First-principles data

Task: estimate the LAK on r²SCAN geometries result for an O atom (bonded to 3 In and 1 Zn; 3.38 Å from the defect) at an O vacancy holding one H (charge +1; as H on metal; the missing O was bonded to 1 In, 1 Ga and 1 Zn; nearest metals Zn at 1.8 Å, Ga at 2.2 Å, In at 2.2 Å, Ga at 3.2 Å and Zn at 3.7 Å) in amorphous InGaZnO4 of low density (4.75 g/cm³) (remark: such values missed their lab check; a learned potential made the glass).
Answer: quadrupole coupling C_Q of ¹⁷O 2.05 MHz